Simulation summary

compound & system & method & remark & solution energy (taking up fluorite CeO2 and giving off monoclinic ZrO2) [eV per Ce] & change on doping in the vacuum-level step (face near the dopants minus far face) [eV] \\
\hline
free-standing (101) slab of tetragonal (P42/nmc) ZrO$_2$ with 6 cation layers & Miller indices on a 3.6 × 3.6 × 5.2 Å lattice, bare, 1 Ce dopant(s) on Zr sites per 45 Å², dopants in the first cation plane & r2SCAN+rVV10 & not checked against measurements & -0.639 & -0.35 \\